Relaxed structures from a DFT study of interstitial Be at the B core of the 30° Shockley partial in BAs (F-43m)

They can include metastable forms and reference structures, such as a clean host or a free molecule. Learned potentials proposed many of the starting structures, and made any amorphous part.

The defect in the dipole's cell (As288B288Be, charge +2), relaxed in r2SCAN:
577
Lattice="18.0959 -16.6167 0.8433 17.1672 16.6167 -0.6945 0 0 13.5337" pbc="T T T"
As 10.554 7.946 -0.266
B 12.528 8.632 -0.168
B 24.255 8.638 -0.212
B 14.576 3.106 -0.057
B 20.429 3.117 -0.055
As 14.524 5.177 -0.113
As 20.388 5.184 -0.095
B 16.479 5.867 -0.092
B 22.325 5.886 -0.146
As 16.462 7.938 -0.104
As 22.312 7.945 -0.149
B 18.416 8.626 -0.1
As 12.548 10.715 -0.149
As 18.424 10.697 -0.077
B 14.524 11.396 -0.085
B 20.375 11.384 -0.096
As 18.498 2.415 -0.022
As 14.576 13.471 -0.019
As 20.402 13.455 -0.041
B 16.549 14.168 0.007
As 16.661 -0.352 0.088
B 12.8 0.332 0.077
B 18.591 0.344 0.066
B 22.653 -2.41 0.221
As 10.906 -0.387 0.152
B 10.94 -2.472 0.256
As 24.711 -5.86 0.379
B 9.052 -5.302 0.401
As 9.053 -3.282 0.397
As 26.694 -3.032 0.417
As 7.09 -5.935 0.5
B 26.685 -5.144 0.473
B 5.176 -2.474 0.608
As 5.227 -0.372 0.742
B 28.713 -2.398 0.769
B 3.344 0.352 0.827
As 34.78 -0.355 0.97
B 32.863 0.356 1.015
As 3.549 2.435 1.007
As 28.915 -0.324 1.13
B 5.553 3.11 1.083
As 5.596 5.188 1.157
B 29.155 3.196 1.292
As 29.148 5.247 1.318
B 7.581 5.851 1.321
As 27.219 2.549 1.418
B 25.246 5.912 1.437
B 9.567 8.654 1.391
As 9.648 2.363 1.499
B 23.325 3.153 1.543
As 11.564 5.168 1.496
As 23.308 5.217 1.534
As 13.516 7.943 1.54
As 25.239 7.965 1.452
As 21.409 2.426 1.636
B 11.607 3.09 1.564
As 17.464 5.176 1.61
B 13.528 5.865 1.558
B 19.41 5.869 1.598
As 19.391 7.936 1.587
B 15.481 8.629 1.583
B 21.338 8.624 1.557
As 15.495 10.704 1.608
As 21.339 10.686 1.576
B 17.457 11.393 1.625
As 8.095 -0.564 1.747
As 25.386 -0.356 1.684
B 21.531 0.357 1.72
As 15.571 2.412 1.661
B 17.514 3.107 1.659
As 17.5 13.467 1.687
B 19.457 14.163 1.678
B 17.757 -13.471 1.844
As 13.747 -0.362 1.804
As 19.596 -0.349 1.761
B 9.905 0.312 1.81
B 15.677 0.342 1.77
As 15.801 -14.171 1.852
As 17.802 -11.4 1.906
B 19.765 -10.712 1.924
As 19.781 -8.637 1.949
B 15.87 -7.943 1.945
As 15.852 -5.875 1.934
B 17.799 -5.184 1.923
As 17.752 -3.114 1.873
B 13.839 -2.433 1.886
B 19.697 -2.42 1.87
B 13.924 -10.694 1.956
As 13.923 -8.631 1.975
B 21.746 -7.953 1.992
As 21.737 -5.875 1.974
B 11.947 -5.211 1.99
B 23.702 -5.184 2.037
As 11.914 -3.143 1.95
As 23.661 -3.106 1.966
B 25.629 -2.406 2.037
B 27.233 0.507 1.981
As 25.695 -8.666 2.14
B 10.024 -7.979 2.077
As 10.016 -5.929 2.085
B 8.07 -2.571 2.079
As 27.681 -5.864 2.209
B 6.117 -5.254 2.214
As 6.129 -3.201 2.251
B 29.667 -5.204 2.376
B 6.347 0.316 2.411
As 29.714 -3.126 2.45
B 31.715 -2.443 2.526
As 2.387 -0.361 2.502
B 0.469 0.351 2.55
As 31.918 -0.356 2.694
B 30.04 0.359 2.774
As 6.556 2.384 2.768
As 30.099 2.456 2.927
B 28.177 5.922 3.035
Be 26.064 1.364 3.093
B 8.578 3.026 3.094
B 26.207 3.298 3.147
As 8.579 5.135 3.058
As 26.209 5.306 3.13
As 10.554 7.947 3.119
B 10.554 5.85 3.152
B 22.332 5.881 3.246
As 22.316 7.944 3.237
B 12.528 8.633 3.217
B 24.263 8.629 3.172
As 12.546 10.718 3.24
As 12.618 2.401 3.305
As 24.209 2.543 3.286
B 14.571 3.103 3.329
B 20.441 3.115 3.336
As 14.522 5.175 3.271
As 20.393 5.183 3.29
B 16.478 5.866 3.292
As 16.462 7.938 3.279
B 18.417 8.627 3.283
As 18.427 10.699 3.305
B 14.521 11.398 3.303
B 20.381 11.387 3.286
As 20.417 13.459 3.339
B 18.612 0.345 3.445
B 24.367 0.358 3.395
As 18.506 2.415 3.362
As 14.569 13.473 3.374
B 16.541 14.168 3.396
As 18.707 -14.175 3.524
B 20.682 -13.477 3.55
As 16.679 -0.351 3.467
As 22.47 -0.337 3.453
B 12.741 0.332 3.482
B 14.864 -13.458 3.574
As 14.888 -11.391 3.628
As 20.735 -11.404 3.617
B 16.838 -10.703 3.609
As 16.846 -8.633 3.633
B 18.801 -7.945 3.637
As 18.786 -5.873 3.624
B 14.871 -5.19 3.626
B 20.743 -5.185 3.646
As 14.827 -3.121 3.58
As 20.693 -3.111 3.589
B 10.927 -2.46 3.643
B 16.763 -2.423 3.553
B 22.648 -2.411 3.613
As 10.809 -0.394 3.557
B 22.712 -10.726 3.68
As 11.004 -8.646 3.744
As 22.734 -8.643 3.701
B 12.948 -7.951 3.68
As 12.932 -5.888 3.671
B 24.708 -7.959 3.798
As 24.713 -5.863 3.764
B 9.027 -5.238 3.791
As 9.015 -3.171 3.79
As 26.71 -3.05 3.811
As 7.088 -5.93 3.883
B 26.691 -5.154 3.855
B 5.205 -2.478 3.989
B 28.74 -2.409 4.135
As 5.343 -0.392 4.099
B 3.415 0.342 4.182
B 27.258 0.527 4.195
As 34.755 -0.355 4.38
As 29.026 -0.337 4.417
B 32.834 0.355 4.433
As 3.562 2.428 4.382
B 5.56 3.104 4.455
As 5.6 5.185 4.535
B 29.162 3.204 4.643
As 29.153 5.25 4.699
B 7.584 5.85 4.702
As 27.24 2.549 4.792
B 9.566 8.655 4.777
As 9.622 2.354 4.889
B 11.594 3.08 4.95
As 11.558 5.163 4.881
As 23.305 5.219 4.943
B 13.525 5.861 4.942
B 25.244 5.915 4.862
As 13.515 7.939 4.924
As 25.238 7.967 4.852
B 21.336 8.622 4.941
As 15.575 2.413 5.042
As 21.405 2.425 5.047
B 17.516 3.107 5.042
B 23.319 3.155 5.028
As 17.465 5.177 4.992
B 19.41 5.868 4.982
As 19.391 7.935 4.97
B 15.481 8.627 4.966
As 15.497 10.701 4.99
As 21.336 10.683 4.961
B 17.46 11.392 5.007
As 25.514 -0.316 5.074
B 15.688 0.342 5.14
B 21.516 0.355 5.141
As 17.505 13.465 5.067
B 19.464 14.162 5.056
As 15.794 -14.171 5.247
B 17.753 -13.471 5.234
As 13.764 -0.361 5.167
As 19.587 -0.35 5.161
B 9.797 0.299 5.247
As 17.8 -11.399 5.292
B 13.927 -10.69 5.338
B 19.763 -10.71 5.309
As 19.781 -8.635 5.334
B 15.871 -7.941 5.329
As 15.852 -5.875 5.319
B 17.799 -5.184 5.307
As 11.918 -3.144 5.326
As 17.75 -3.114 5.259
As 23.674 -3.092 5.35
B 13.843 -2.433 5.264
B 19.694 -2.421 5.258
As 13.925 -8.63 5.36
B 21.747 -7.949 5.377
As 10.018 -5.931 5.449
As 21.74 -5.87 5.358
B 11.949 -5.211 5.368
B 23.707 -5.175 5.419
B 25.647 -2.384 5.401
As 25.696 -8.666 5.524
B 10.024 -7.98 5.451
B 8.043 -2.564 5.547
As 27.677 -5.861 5.599
B 6.111 -5.259 5.602
As 6.115 -3.21 5.65
B 29.659 -5.194 5.766
As 29.699 -3.111 5.851
B 31.695 -2.435 5.918
As 8.035 -0.56 5.912
As 2.417 -0.361 5.862
B 6.233 0.334 5.851
B 0.5 0.352 5.915
As 31.82 -0.344 6.112
B 29.874 0.385 6.206
As 6.53 2.396 6.163
As 30.045 2.467 6.325
As 8.574 5.137 6.444
B 28.175 5.916 6.421
B 8.568 3.031 6.482
B 26.246 3.144 6.55
As 26.238 5.22 6.52
B 10.552 5.849 6.536
As 10.554 7.946 6.502
B 22.325 5.886 6.64
As 22.312 7.946 6.623
B 12.528 8.632 6.599
B 24.255 8.638 6.557
As 12.548 10.716 6.62
As 12.628 2.402 6.685
As 18.499 2.415 6.749
As 24.338 2.445 6.675
B 14.576 3.106 6.71
B 20.43 3.116 6.73
As 14.524 5.177 6.654
As 20.388 5.184 6.677
B 16.479 5.867 6.676
As 16.462 7.938 6.663
B 18.416 8.627 6.667
As 18.424 10.697 6.69
B 14.524 11.397 6.682
B 20.375 11.384 6.671
As 20.402 13.455 6.726
As 22.545 -0.341 6.827
B 12.8 0.332 6.844
B 18.593 0.344 6.834
B 24.488 0.387 6.769
As 14.575 13.471 6.75
B 16.549 14.168 6.774
As 18.717 -14.175 6.904
B 20.69 -13.479 6.928
B 16.758 -2.423 6.937
As 10.906 -0.387 6.919
As 16.662 -0.352 6.853
B 14.836 -13.465 6.961
As 14.878 -11.394 7.015
As 20.739 -11.405 6.997
B 16.832 -10.706 6.994
As 16.844 -8.635 7.017
B 18.799 -7.946 7.021
As 18.786 -5.873 7.008
B 14.867 -5.189 7.01
B 20.743 -5.184 7.029
As 14.822 -3.12 6.964
As 20.698 -3.111 6.971
B 10.941 -2.472 7.023
B 22.652 -2.411 6.995
B 22.715 -10.728 7.061
As 11 -8.645 7.129
As 22.734 -8.644 7.084
B 12.944 -7.951 7.064
As 12.927 -5.887 7.055
As 24.71 -5.859 7.149
B 24.707 -7.957 7.181
B 9.052 -5.302 7.168
B 26.683 -5.141 7.242
As 9.053 -3.282 7.163
As 26.692 -3.029 7.202
As 7.09 -5.935 7.264
B 5.176 -2.474 7.375
B 28.711 -2.377 7.541
As 5.227 -0.372 7.508
B 3.344 0.352 7.594
As 34.779 -0.355 7.738
B 32.864 0.356 7.787
As 3.549 2.435 7.774
B 5.553 3.11 7.85
As 28.857 -0.297 7.921
As 5.596 5.189 7.924
B 29.115 3.191 8.063
As 29.143 5.24 8.091
B 7.581 5.852 8.088
B 25.243 5.923 8.218
As 25.237 7.969 8.22
B 9.567 8.656 8.158
As 9.648 2.363 8.266
As 27.184 2.527 8.266
B 11.607 3.09 8.331
As 11.563 5.168 8.262
As 23.314 5.203 8.312
B 13.528 5.865 8.325
As 13.516 7.943 8.307
B 15.481 8.63 8.35
B 21.337 8.626 8.326
As 21.339 10.687 8.343
As 15.571 2.412 8.429
As 21.424 2.424 8.417
B 17.513 3.107 8.428
B 23.345 3.137 8.362
As 17.464 5.176 8.378
B 19.409 5.869 8.368
As 19.391 7.936 8.355
As 15.495 10.704 8.375
B 17.457 11.394 8.392
B 19.457 14.163 8.444
As 8.095 -0.564 8.513
As 19.594 -0.35 8.529
As 25.398 -0.298 8.529
B 15.677 0.342 8.537
B 21.523 0.353 8.5
As 17.5 13.467 8.454
As 15.798 -14.171 8.622
B 17.755 -13.471 8.611
As 17.751 -3.114 8.64
B 19.695 -2.421 8.638
As 13.748 -0.361 8.57
B 9.905 0.312 8.576
As 17.802 -11.4 8.673
B 13.918 -10.694 8.725
B 19.764 -10.712 8.691
As 13.922 -8.632 8.743
As 19.781 -8.637 8.717
B 15.868 -7.943 8.712
As 15.852 -5.876 8.701
As 21.737 -5.873 8.742
B 17.798 -5.184 8.69
As 11.914 -3.143 8.717
As 23.664 -3.097 8.736
B 13.839 -2.432 8.653
B 10.022 -7.977 8.846
B 21.745 -7.951 8.759
B 11.947 -5.21 8.758
B 23.7 -5.177 8.804
B 8.07 -2.57 8.846
B 25.616 -2.362 8.793
As 25.695 -8.664 8.907
As 10.016 -5.928 8.852
B 27.167 0.571 8.936
As 27.68 -5.86 8.977
B 6.117 -5.254 8.981
As 6.13 -3.201 9.017
B 29.665 -5.197 9.143
As 29.71 -3.117 9.217
B 6.347 0.316 9.178
B 31.712 -2.44 9.292
As 2.386 -0.36 9.269
B 0.469 0.351 9.316
As 31.909 -0.355 9.46
B 30.033 0.352 9.538
As 6.556 2.384 9.535
As 30.087 2.455 9.692
As 8.579 5.136 9.825
B 28.168 5.928 9.802
B 8.578 3.026 9.861
B 26.201 3.295 9.907
As 26.206 5.298 9.9
B 10.554 5.85 9.918
As 10.554 7.948 9.885
B 24.262 8.632 9.94
As 24.321 2.461 10.047
As 14.521 5.175 10.037
B 22.334 5.88 10.013
As 16.461 7.938 10.045
As 22.317 7.942 10.004
B 12.527 8.635 9.984
As 12.545 10.72 10.005
As 12.618 2.401 10.072
As 18.507 2.415 10.129
B 14.57 3.103 10.096
B 20.441 3.113 10.103
As 20.395 5.181 10.057
B 16.477 5.866 10.059
B 18.416 8.628 10.05
As 18.427 10.699 10.072
B 14.521 11.398 10.069
B 20.381 11.388 10.053
As 14.568 13.474 10.138
As 20.417 13.459 10.106
As 16.677 -0.351 10.234
As 22.47 -0.338 10.224
B 12.741 0.332 10.248
B 18.609 0.345 10.212
B 24.352 0.372 10.156
B 16.541 14.168 10.163
As 18.706 -14.175 10.291
B 14.853 -13.46 10.34
B 20.682 -13.477 10.316
As 14.827 -3.121 10.347
B 16.762 -2.422 10.32
As 10.809 -0.394 10.323
As 14.885 -11.392 10.395
As 20.735 -11.404 10.384
B 16.834 -10.704 10.376
B 22.712 -10.725 10.446
As 16.845 -8.634 10.399
B 12.946 -7.948 10.447
B 18.799 -7.946 10.404
As 12.932 -5.887 10.438
As 18.784 -5.875 10.391
B 14.871 -5.189 10.393
B 20.739 -5.186 10.413
As 20.691 -3.115 10.356
B 10.927 -2.459 10.41
B 22.637 -2.408 10.378
As 11.005 -8.645 10.511
As 22.734 -8.642 10.468
As 24.713 -5.859 10.53
B 24.707 -7.955 10.564
B 9.027 -5.237 10.558
B 26.688 -5.143 10.62
As 9.015 -3.17 10.556
As 26.704 -3.037 10.567
As 7.088 -5.929 10.65
B 5.206 -2.479 10.755
B 27.231 0.566 10.763
B 28.737 -2.394 10.9
As 5.343 -0.392 10.867
B 3.415 0.342 10.949
As 34.755 -0.355 11.146
As 3.562 2.428 11.149
As 28.989 -0.321 11.173
B 32.834 0.354 11.193
B 5.56 3.104 11.222
As 5.6 5.186 11.302
B 29.136 3.201 11.408
As 27.218 2.517 11.472
As 29.149 5.245 11.459
B 7.584 5.851 11.469
B 9.566 8.657 11.543
As 11.558 5.163 11.647
B 25.243 5.923 11.617
As 25.237 7.969 11.62
As 9.622 2.354 11.656
B 11.594 3.081 11.717
B 23.341 3.138 11.734
As 23.312 5.204 11.698
B 13.525 5.861 11.709
B 19.41 5.869 11.746
As 13.515 7.939 11.69
As 19.391 7.935 11.736
B 15.481 8.627 11.733
B 21.336 8.624 11.706
As 21.336 10.684 11.728
As 25.523 -0.284 11.766
As 15.574 2.413 11.808
As 21.419 2.424 11.802
B 17.515 3.107 11.806
As 17.465 5.177 11.759
As 15.497 10.702 11.756
B 17.459 11.392 11.774
As 17.505 13.465 11.833
B 19.464 14.162 11.823
As 13.765 -0.361 11.935
As 19.582 -0.35 11.929
B 15.688 0.342 11.907
B 21.503 0.353 11.897
As 15.792 -14.171 12.009
B 17.751 -13.471 12
As 17.749 -3.115 12.026
B 13.843 -2.432 12.031
B 19.692 -2.421 12.024
B 9.798 0.299 12.014
As 17.8 -11.399 12.058
B 13.922 -10.69 12.103
B 19.762 -10.71 12.076
As 13.924 -8.63 12.126
As 19.781 -8.635 12.1
B 15.869 -7.942 12.096
B 21.747 -7.948 12.143
As 15.851 -5.875 12.086
As 21.741 -5.869 12.124
B 11.949 -5.21 12.135
B 17.797 -5.184 12.074
As 11.918 -3.144 12.093
As 23.678 -3.086 12.109
B 10.023 -7.979 12.217
As 10.018 -5.931 12.216
B 23.707 -5.17 12.184
B 25.641 -2.348 12.151
As 25.696 -8.666 12.289
B 8.043 -2.564 12.314
As 27.677 -5.859 12.36
B 6.111 -5.259 12.369
As 6.116 -3.21 12.418
B 29.659 -5.194 12.531
As 29.7 -3.11 12.605
As 2.417 -0.361 12.629
B 6.233 0.334 12.618
B 31.695 -2.436 12.683
As 8.035 -0.56 12.679
B 0.5 0.352 12.681
As 31.821 -0.344 12.871
B 29.877 0.389 12.939
As 6.53 2.396 12.929
As 30.047 2.468 13.069
B 8.568 3.031 13.249
B 26.25 3.135 13.245
As 8.574 5.137 13.211
B 28.177 5.915 13.18
As 26.24 5.216 13.267
B 10.552 5.849 13.303
As 24.338 2.446 13.409
B 24.487 0.388 13.471
As 12.628 2.402 13.452
As 22.542 -0.341 13.576
As 18.717 -14.175 13.67
B 14.838 -13.465 13.726
B 20.69 -13.479 13.694
As 14.822 -3.12 13.731
As 20.698 -3.111 13.736
B 16.758 -2.423 13.704
As 14.878 -11.394 13.777
As 20.739 -11.405 13.764
B 16.832 -10.706 13.76
B 22.715 -10.728 13.827
As 16.844 -8.635 13.783
As 22.735 -8.644 13.85
B 12.944 -7.951 13.83
B 18.8 -7.946 13.787
As 12.927 -5.888 13.822
As 18.786 -5.873 13.774
B 14.867 -5.189 13.777
B 20.743 -5.184 13.795
As 11 -8.645 13.894
B 24.708 -7.957 13.947
